DFT results

At the r²SCAN level, Ni5Rh6Zn (Immm, no. 71) shows a saturation magnetization of 0.74 T and an electron spin polarisation at εF of -49 %.
According to r²SCAN, TbCoGa5 (P4/mmm, no. 123) has a ρλ product along the least favorable axis of 28.2 ×10⁻¹⁶ Ω m².
According to HSE06, Cu2MgSiSe2S2 (Fmm2) has a theoretical smallest direct band-gap energy Eg,dir of 2.42 eV and a theoretical band gap with SOC of 2.41 eV.
According to r²SCAN, AgGeIrO6 (C2/c, no. 15) has an Ir 5d PDOS per atom integrated over occupied states of 6.1, an EF-referenced center of mass of the occupied Ir 5d partial DOS of -5.05 eV, an O 2p PDOS per atom integrated over occupied states of 4.8 and an EF-referenced center of mass of the occupied O 2p partial DOS of -3.76 eV.
According to r²SCAN, Co5Zn4 (I4/mmm, no. 139) has a total magnetic moment per atom of 0.89 μB/atom.
At the r²SCAN+U level, Cs2TlUCl8 (P2/m) shows an E_hull of 124 meV/atom and a ρ of 3.49 g/cc.
At the r²SCAN+rVV10 level, NpSnBr5 (P21/m, no. 11) shows an E_hull of 57 meV/atom, a cohesive energy of 3.67 eV atom⁻¹, a ρ of 5.53 g/cc and a ΔHf (incl. SOC) of -1.376 eV atom⁻¹.
According to r²SCAN, TiTaFeRu (F-43m, no. 216) has an imaginary part of the dielectric constant due to interband transitions at 3 eV of 23 and an imaginary part of the dielectric constant due to interband transitions at 5 eV of 19.
At the r²SCAN level, Hf3VZn8 (R3m, no. 160) shows a mean net atomic charge of Hf from Bader analysis of 1.18 e, a mean net atomic charge of V from Bader analysis of 0.63 e and a mean net atomic charge of Zn from Bader analysis of -0.52 e.
At the r²SCAN+rVV10 level, KLaI4 (P2/m, no. 10) shows a cell volume per atom of 47.1 Å^3/atom.
At the r²SCAN+rVV10 shifted to the HSE06 gap level, InSI (P21/c, no. 14) shows a direct absorption edge (α = 1 μm⁻¹) of 2.94 eV, a theoretical absorption threshold measured from the band-gap energy of 0.03 eV, a direct absorption edge (α = 10 μm⁻¹) of 3.45 eV, an α_dir(589 nm) of 0.00 per μm and a η_max of an ideal 0.5 μm thick solar cell (direct transitions only) of 5.3 %.
According to r²SCAN+rVV10, FrTlO (C2/m) has a me* at 16° from c of 0.26 m₀, an electron m* (∥ b) of 0.38 m₀ and a me* (16° from a*) of 0.60 m₀.